Task: estimate the DFT-r2SCAN result for a Zn atom (bonded to 5 O; 3.58 Å from the defect) at interstitial H (charge -1; as a hydroxyl; nearest metals Zn at 2.5 Å, Zn at 2.5 Å, Ga at 2.7 Å, In at 2.9 Å and Ga at 3.0 Å) in InGaZnO4 in the amorphous phase (remark: not checked against measurements; a learned potential made the glass; it may ionize in a larger cell; metals trap two of the electrons, and in HSE06 such forms are almost never as stable as charge +1; without the cell's charged background, about 0.2 eV higher per unit of positive charge; with the core hole its sign may differ).
Answer: initial-state Zn 1s binding-energy shift (relative to its element's mean in the defect-free film) -0.10 eV and initial-state Zn 1s binding-energy shift (relative to the same atom without the defect) 0.17 eV